Calculated properties

gas-phase dissociation Ag(MeCp) → Ag + MeCp / CCSD(T)//ωB97X-D3(BJ) (remark: not checked against measurements) / bond dissociation energy at 0 K 1.51 eV
a-SiO2 terminated by OH at an areal density of 4.1 nm⁻², band of the Hf-O stretch of OH bonded to Hf (the lower in wavenumber of 2 such; one mode per cell) at the reacting site before the step O-H* + O-Hf(OH)3* → (O)2Hf(OH)2* + H2O (earlier: HfCl4 binds at O-H and loses Cl as HCl, then H2O replaces the grafted group's Cl with OH, releasing HCl (three times)), 1.5 nm² supercell / PBEsol (remark: not checked against measurements; one small patch, and a learned potential made the glass) / infrared intensity (per cell, field normal to the surface) 7.6 km/mol
Ni-containing Σ7 (0001) CSL twist boundary in hcp Ru, sitting substitutionally on Ru positions, solute excess counted as 0.75 solute atoms per nm² / r2SCAN + Landauer transport (remark: this method missed its lab check on pure metals' clean boundaries; may not be converged) / specific resistance added to the clean boundary's -0.007 fΩ m² / specific resistance 0.620 fΩ m² / mean electron reflection probability 51.1 % / Landauer conductance per area 0.8243 ×10¹⁵ S/m²
hydroxyl-covered hexagonal La2O3(0001) bearing 10.0 OH groups per square nanometer, C atom (bonded to H and 2 C; one of 5 alike) of intact adsorbed aniline, at a coverage of 0.83/nm² / r2SCAN on r2SCAN+rVV10 geometries (remark: one of several forms of this termination; the surface is metastable, as it has a lower form; a bond of the surface opens) / Bader charge of C (ground state) 0.01 e / range of the initial-state C 1s shifts over the like atoms (highest less lowest) 0.38 eV
ring cleavage of surface-bound cyclo[CCCHCHCH] to give the open-chain species CCHCHCHC* on Ir(100) / RPBE//rev-vdW-DF2 (remark: not checked against measurements) / reaction energy (each species adsorbed separately) -0.27 eV
a shorted capacitor of polar (Pca21) Hf0.5Zr0.5O2 (001) between Mo(110) electrodes, 8 cation planes thick, ordered alloy, bcc Mo strained to fit the film, abrupt single-domain model, polarization counted from cubic fluorite, with Ru in place of the metal of the electrode's first plane at its top interface, polarized away from the top interface, planes counted from the interface that the polarization points away from / r2SCAN+rVV10 (remark: not checked against measurements) / out-of-plane polar cation-anion offset in cation plane 2 0.26 Å / out-of-plane polar cation-anion offset in cation plane 3 0.27 Å / out-of-plane polar cation-anion offset in cation plane 4 0.27 Å / out-of-plane polar cation-anion offset in cation plane 5 0.27 Å / out-of-plane polar cation-anion offset in cation plane 6 0.28 Å / out-of-plane polar cation-anion offset in cation plane 7 0.27 Å
amorphous 5:1:3 indium-gallium-zinc oxide, O atom (bonded to 4 In at 2.11 to 2.49 Å), quenched structure 5, no defects / r2SCAN with semicore states (remark: such values missed their lab check; a learned potential made the glass; the sign means little, as η is near 1) / quadrupole coupling C_Q of ¹⁷O -0.84 MHz
W(OH)Cl4 + H2O → W(OH)2Cl3 + HCl TS (protolysis, gas phase), doublet reaction channel / ωB97X-D3(BJ) / magnitude of the imaginary frequency 577 cm-1 / total Hirshfeld charge on the first reactant's atoms -0.04 e / net spin population on the first reactant's atoms 0.99
diffusion of the pair of substitutional Ni and a vacancy on Al sites in bulk θ-CuAl2 / RPBE (remark: not checked against measurements) / migration barrier 0.79 eV
a-GaZnO (Ga:Zn = 2:1), O atom (bonded to 2 Ga and 1 Zn; 2.71 Å from the defect) at an O vacancy holding one H (charge -1; as H on metal; the missing O was bonded to 3 Ga; nearest metals Ga at 1.5 Å, Ga at 2.0 Å, Zn at 2.7 Å, Ga at 2.8 Å and Zn at 3.4 Å) / HSE06 on r2SCAN geometries (remark: such values missed their lab check; a learned potential made the glass; metals trap two of the electrons) / quadrupole coupling C_Q of ¹⁷O -5.19 MHz
solid Mn(C5H4I)(CO)3 (C5H4I has SMILES Ic1cc[cH-]c1), molecular crystal, P212121, Z = 4 (primitive cell) / rev-vdW-DF2 / density 2.367 g/cm³ / shortest lattice constant 7.278 Å / middle lattice constant 10.670 Å / longest lattice constant 11.920 Å / lowest optical phonon wavenumber at Γ 28 cm-1
rutile SnO2 [P42/mnm], P on O's site, charge +3, P relaxed off the site, like an interstitial beside a vacancy, no free-carrier scattering, 1e20 defects/cm³, averaged over directions / PBEsol (partly with r2SCAN force constants) + T-matrix and Boltzmann transport (remark: the same calculation in r2SCAN missed its lab check on dopants that give free carriers; the defect's scattering is probably a little low) / reduction of the lattice thermal conductivity at 300 K 56 % / added thermal resistivity at 300 K 33 m K/kW
diamond (carbon), substitutional Ba impurity, defect charge +2, spin moment 2 μB, phonon-electron scattering not included / r2SCAN + T-matrix and Boltzmann transport (remark: this method missed its lab check on dopants that give free carriers; leaves out scattering by the defect's spin or reorientation) / threshold defect concentration (lowering the lattice thermal conductivity at 300 K by 10%) 1.3e+18 cm⁻³ / threshold defect concentration (lowering the lattice thermal conductivity at 300 K by 50%) 1.5e+19 cm⁻³
rhombohedral Sb2Te3 [R-3m], interstitial Au / r2SCAN+rVV10 with HSE06 band edges (remark: a lower state may be missing; this method missed its lab check) / highest stable charge 1 e / lowest stable charge -1 e
amorphous 3:1:1 indium-gallium-zinc oxide, O atom (bonded to 4 In; 3.13 Å from the defect) at an O vacancy (charge 0; the missing O was bonded to 2 In and 1 Ga; nearest metals In at 1.4 Å, Ga at 1.8 Å, In at 2.9 Å, In at 3.3 Å and Zn at 3.5 Å) / r2SCAN (remark: not checked against measurements; a learned potential made the glass; includes a lasting rearrangement of the glass; with the core hole its sign may differ) / initial-state O 1s binding-energy shift (relative to its element's mean in the defect-free film) 0.81 eV / initial-state O 1s binding-energy shift (relative to the same atom without the defect) 0.11 eV
amorphous-phase Ga2O3, one Ne atom, at one cell's bottleneck, in a ring of 6 Ga and 6 O atoms, centred 0.73 Å from the nearest atom of the undisturbed glass, closest contact Ne to Ga 2.31 Å / r2SCAN+rVV10 (remark: a learned potential made the glass; bonds of the glass change; the barrier is only a lower bound for its path; one of the path's saddles is unconfirmed, so the barrier may be too low; a lower path may be missing) / length of the hop over the barrier 2.0 Å / largest net move of an atom of the glass in the hop over the barrier 0.8 Å / barrier of that single hop from its shallower side (at coarser settings) 0.03 eV / barrier of that single hop from its deeper side (at coarser settings) 0.40 eV
Pd_5 adsorbed on the (2×1) O/W(110) surface with 0.50 ML O in triply coordinated sites, lowest-energy structure found, unreacted with the surface / PBEsol (remark: the same calculation in r2SCAN+rVV10 missed its lab check; a larger cell may hold a lower, longer shape; rests on an intact structure that is metastable against reacting with the surface; the flat form isn't level) / binding energy per atom against isolated adatoms (positive if bound) -0.28 eV / energy to detach one atom as an isolated adatom -0.37 eV / energy per atom relative to the bulk metal 0.52 eV / binding energy per atom against free atoms (positive if bound) 3.92 eV / energy to split into adsorbed clusters of 3 and 2 atoms -1.99 eV
Si–N bond-breaking reaction of Si(NH2)F2-N(SiH3)2 (a cluster representing silicon nitride) with HF and H3PO4 in water, 1 M pre-complexed etchant, +3 explicit H2O, associative route / r2SCAN-D4/SMD//B3LYP-D4 (remark: this method missed its lab check) / Gibbs energy of the reactant complex relative to the separated reactants (25 °C) 18.4 kJ/mol / Gibbs energy of the first intermediate relative to the separated reactants (adduct, 25 °C) -32.0 kJ/mol / Gibbs energy of the second transition state relative to the separated reactants (Si-O forms, 25 °C) -13.0 kJ/mol / Gibbs energy of the third intermediate relative to the separated reactants (adduct, 25 °C) -73.9 kJ/mol / Gibbs energy of the fourth transition state relative to the separated reactants (Si-N breaks, 25 °C) -46.7 kJ/mol / Gibbs energy of the product complex relative to the separated reactants (25 °C) -77.8 kJ/mol
short-circuited Ru(0001)/Hf0.5Zr0.5O2(111)/Ru(0001) capacitor with a polar Pca2_1 film, 6 cation planes thick, ordered alloy, hcp Ru strained to fit the film, abrupt single-domain model, polarization counted from cubic fluorite, with Pt in place of the metal of the electrode's first plane at its top interface, polarized away from the top interface, at the interface that the polarization points toward / r2SCAN+rVV10 (remark: not checked against measurements) / areal density of contacts from the film's O to the electrode's Ru 6.6 per nm² / shortest length of contacts from the film's O to the electrode's Ru 2.05 Å / mean length of contacts from the film's O to the electrode's Ru 2.09 Å / areal density of contacts from the film's Zr to the electrode's Ru 17.7 per nm² / shortest length of contacts from the film's Zr to the electrode's Ru 2.98 Å / mean length of contacts from the film's Zr to the electrode's Ru 3.42 Å
SiO2-covered GaN(1-100), N atom (bonded to 4 Ga at 1.95 to 1.97 Å; 3.2 Å from the defect's centre; 3.5 Å into the GaN from the interface) at an N vacancy (charge 0; spin moment 1 μB; 4.4 Å into the GaN from the interface) in a stack / HSE06 ΔSCF (remark: atoms' shifts narrowly missed their lab check; one small model of the interface; the mean of any spin-split line) / core-level N 1s binding-energy shift (relative to the mean line inside the GaN without the defect) -0.10 eV
w-AlN:Y with Y at 33.3% of cation sites, (0001)-oriented film at -1% biaxial strain, single Al32Y16N48 special quasirandom structure, lowest unconstrained polarization-switching path found for 48 formula units / r2SCAN (remark: not checked against measurements) / switching barrier 18.8 meV per formula unit
bare, unpassivated (001) surface of the monoclinic polymorph of HfO2, C atom (bonded to 2 H, C and Al; one of 2 alike) of intact adsorbed AlEt3, at a coverage of 0.95/nm² / r2SCAN on r2SCAN+rVV10 geometries (remark: the surface is metastable, as it has a lower form; at best metastable, as a reacted form is lower) / Bader charge of C (ground state) -0.60 e / Bader charge of C (with the core hole, counting its charge) -1.30 e / adsorbate's gain of Bader electrons with the core hole (which overstates the charge transfer) 0.14 / range of the initial-state C 1s shifts over the like atoms (highest less lowest) 0.12 eV
reaction of adsorbed Ti(CH3)Cl3 with adsorbed SiI3 to adsorbed Ti(CH3)Cl2 and adsorbed SiClI3 on Si-terminated C49-TiSi2(021) (axes a < c < b) / harmonic transition-state theory on r2SCAN+rVV10//rev-vdW-DF2 (remark: the same calculation in rev-vdW-DF2 missed its lab check on barriers; the surface itself rearranges; DFT didn't follow the whole path) / log10 of the backward rate constant in s⁻¹ (300 °C, per site at unit coverages) 10.1
addition reaction MoO2Cl2 + H2S → MoO(OH)(SH)Cl2 in the gas phase / ωB97X-D3(BJ) / H-S distance (broken bond, in the product) 2.67 Å / H-S Mayer bond order (broken bond, in the product) 0.00 / Mo-S distance (new bond in the product) 2.37 Å / Mo-S Mayer bond order (new bond in the product) 1.09 / H-O distance (new bond in the product) 0.97 Å / H-O Mayer bond order (new bond in the product) 0.94